{"compound": "Al2O3/In0.5Ga0.5As(110) interface with a nearby arsenic vacancy", "system": "5.0 Å into the In0.5Ga0.5As from interface 1, the upper (110) face of In0.5Ga0.5As against Al2O3, at a site bonded to 2 Ga + 2 In", "method": "HISS", "remark": "one site in one model; shallow levels aren't counted; includes a wider rearrangement of the stack", "stable charge with the Fermi level at the VBM of In0.5Ga0.5As [e]": 1, "stable charge with the Fermi level at the CBM of In0.5Ga0.5As [e]": -1}